Compound & Space group & System & Functional & Remark & Result \\
\hline
orthorhombic silicon(IV) sulfide & - & B at the Si position & r2SCAN+rVV10, against HSE06's band edges & - & donor level below the CBM 3.73 eV; dopant acceptor level above the VBM 1.27 eV; min(ET − EV, EC − ET) for the deepest defect level 1.27 eV \\
LaZnPO & P4/nmm & interstitial H & r2SCAN, against HSE06's band edges & - & donor level below the CBM 0.09 eV; acceptor energy level EA measured from the top of the valence band 1.34 eV; min(ET − EV, EC − ET) for the deepest defect level 0.09 eV \\
orthorhombic dibarium silicate & Pnma, orthorhombic & N at the O position & r2SCAN, against HSE06's band edges & - & donor level below the CBM 4.85 eV; acceptor energy level EA measured from the top of the valence band 2.72 eV; deepest-level depth for N 2.72 eV \\
BaIn₂O₄ & P2₁/c, monoclinic & Na at an interstitial site & a hydrogen-like model (on r2SCAN's band mass) & a hydrogen-like estimate & donor level below the CBM 0.01 eV; min(ET − EV, EC − ET) for the deepest defect level 0.01 eV \\
Sr₂HfSiO₆ & Fm3̄m, cubic & Ag at an interstitial site & r2SCAN, against HSE06's band edges & - & donor level below the CBM 1.18 eV; acceptor energy level EA measured from the top of the valence band 4.81 eV; min(ET − EV, EC − ET) for the deepest defect level 1.61 eV \\
NaCuBeSnS₄ & I4̄, tetragonal & Ni at the Cu position & r2SCAN, against HSE06's band edges & - & donor level below the CBM 1.65 eV; acceptor energy level EA measured from the top of the valence band 2.47 eV; min(ET − EV, EC − ET) for the deepest defect level 0.93 eV; photon energy ħω_max at the maximum of the defect emission band 1.42 eV; classical capture barrier height in the configuration coordinate diagram 2.23 eV \\
RbLiHfS3 & Cmcm & interstitial H & r2SCAN, against HSE06's band edges & - & donor level below the CBM 0.54 eV; min(ET − EV, EC − ET) for the deepest defect level 0.54 eV; acceptor energy level EA measured from the top of the valence band 1.97 eV \\
SnTe (stannous telluride) & P2₁3, cubic & H at an interstitial site & r2SCAN+rVV10, against HSE06's band edges & - & donor level below the CBM 0.53 eV; acceptor energy level EA measured from the top of the valence band 0.70 eV; min(ET − EV, EC − ET) for the deepest defect level 0.53 eV; formation energy of H_i⁺ at the VBM 0.87 eV \\